Simulation summary

When tetragonal MgAg$_2$SiS$_4$ (I-4, #82) is calculated with PBEsol, the direction-averaged hole mass m$_h$ (harmonic mean) is 1.096 m_e, the G$_H$ is 17.77 GPa, the Young's modulus E in the Hill approximation is 49.00 GPa, the single-crystal elastic constant C11 is 83.28 GPa and the single-crystal elastic constant C12 is 59.39 GPa.
We ran LDA on rhombohedral Ag$_2$ZrCl$_6$ (R-3, #148) (remark: doubtful) and found that its direction-averaged hole mass m$_h$ (harmonic mean) is 1.755 m_e.
We ran r2SCAN+D3(BJ) on monoclinic Ba$_2$Bi$_2$O$_2$Se$_3$ (C2/m, #12) (remark: doubtful) and found that its direction-averaged hole mass m$_h$ (harmonic mean) is 0.641 m_e.
We ran PBEsol on CsRb2InI6 (R3) (remark: doubtful) and found that its direction-averaged hole mass m$_h$ (harmonic mean) is 5.508 m_e.
We ran mBJ on tetragonal Sc$_2$SiO$_5$ (I4$_1$/amd, #141) and found that its direction-averaged hole mass m$_h$ (harmonic mean) is 2.063 m_e.
When cubic Fr$_2$NaGaCl$_6$ (Fm-3m, #225) is calculated with r2SCAN+D3(BJ)-ATM (remark: doubtful), the direction-averaged hole mass m$_h$ (harmonic mean) is 1.871 m_e.
When monoclinic Ac$_4$N$_2$O$_2$BrCl (Cm, #8) is calculated with r2SCAN+D3(BJ)-ATM (remark: doubtful), the direction-averaged hole mass m$_h$ (harmonic mean) is 4.710 m_e.
We ran PBEsol+D3(BJ)+U on Zn2Cd2SSeTe2 (Fmm2) and found that its direction-averaged hole mass m$_h$ (harmonic mean) is 0.197 m_e and its excess enthalpy over a mechanical mixture of I-42m Cd$_4$SSeTe$_2$ and I-42m Zn$_4$SSeTe$_2$ is 10.90 meV per atom.
We ran PBEsol+D3 on tetragonal CsRbSr$_2$As$_2$ (P4mm, #99) and found that its direction-averaged hole mass m$_h$ (harmonic mean) is 0.673 m_e.
We ran BLYP on trigonal Si$_5$Sn (P3m1, #156) (remark: doubtful: the gap is so narrow that the bands may be inverted) and found that its direction-averaged hole mass m$_h$ (harmonic mean) is 0.196 m_e.
When rhombohedral NaLi$_2$O$_3$ (R32, #155) is calculated with AM05, the direction-averaged hole mass m$_h$ (harmonic mean) is 2.281 m_e.
When K2YO6Cl (Fm-3m) is calculated with r2SCAN+D3(BJ)-ATM (remark: doubtful), the direction-averaged hole mass m$_h$ (harmonic mean) is 1.943 m_e.
We ran EV93 on orthorhombic CaGeF$_4$ (Amm2, #38) and found that its direction-averaged hole mass m$_h$ (harmonic mean) is 3.285 m_e.
We ran rev-vdW-DF2 on triclinic SrK$_2$SiS$_3$Se (P1, #1) and found that its direction-averaged hole mass m$_h$ (harmonic mean) is 1.347 m_e.
We ran LDA on Al3Y2GaN6 (P-6m2) and found that its direction-averaged hole mass m$_h$ (harmonic mean) is 1.509 m_e.
When triclinic MgGa$_2$Se$_2$STe (P1, #1) is calculated with r2SCAN (remark: doubtful), the direction-averaged hole mass m$_h$ (harmonic mean) is 0.497 m_e.
We ran BLYP on monoclinic Tl$_3$In$_2$I$_5$ (C2/m, #12) (remark: doubtful) and found that its direction-averaged hole mass m$_h$ (harmonic mean) is 0.417 m_e.
When triclinic Sb$_2$N$_2$TeSe (P-1, #2) is calculated with PBEsol+D3(BJ), the direction-averaged hole mass m$_h$ (harmonic mean) is 0.237 m_e.
We ran TASK on orthorhombic Hf$_2$N$_2$Se (Immm, #71) and found that its direction-averaged hole mass m$_h$ (harmonic mean) is 0.542 m_e.
We ran r2SCAN+D3(BJ) on tetragonal VNO$_5$ (P4/nmm, #129) and found that its direction-averaged hole mass m$_h$ (harmonic mean) is 2.061 m_e.
We ran r2SCAN on rhombohedral La$_2$LuAlS$_6$ (R3, #146) and found that its direction-averaged hole mass m$_h$ (harmonic mean) is 0.576 m_e.
We ran r2SCAN on orthorhombic Be$_2$TeO (Cmmm, #65) and found that its direction-averaged hole mass m$_h$ (harmonic mean) is 0.318 m_e and its median energy of optical transitions is 6.264 eV.
We ran MGGAC on rhombohedral Sr$_3$Zn$_3$Bi$_2$AsH$_3$ (R3, #146) and found that its direction-averaged hole mass m$_h$ (harmonic mean) is 0.192 m_e.
When orthorhombic Na$_4$Cu$_2$PSb (Amm2, #38) is calculated with r2SCAN+SOC, the direction-averaged hole mass m$_h$ (harmonic mean) is 0.547 m_e.